{"formula": "In_Si substitutional impurity at the MoSi2(110)∥Si(111) interface", "case": "1.95×10¹⁴ cm⁻²", "xc": "r2SCAN meta-GGA", "remark": "an idealized interface; this method failed its lab check", "Φ_Bn [eV]": 0.30, "p-type Schottky barrier height [eV]": 0.48}